Simulation summary

Crystal, Symmetry, Method, Atomic volume [A^3/atom]
Nb₄W₅, I4/mmm, r2SCAN+D3(BJ)-ATM, 16.6